Computed values

[r2SCAN+rVV10] Hf4TiTa (Amm2): density of states within about 0.2 eV of the Fermi level = 1.579 states/eV per atom
[WC] LaInH6 (R-3m): density of states within about 0.2 eV of the Fermi level = 0.134 states/eV per atom
[DFT-PBEsol] Cr3Ni (Pm-3n), +1% biaxial strain in the (001) plane, other dimensions held: density of states within about 0.2 eV of the Fermi level = 1.484 states/eV per atom, energy relative to the unstrained cell = 4.222 meV/atom, mean in-plane stress, positive in tension = 6.233 GPa
[r2SCAN+rVV10] LiMnI4 (P2/m): density of states within about 0.2 eV of the Fermi level = 0.361 states/eV per atom, spin polarisation near the Fermi level = 86.18 %, largest spin moment on one atom = 4.095 μB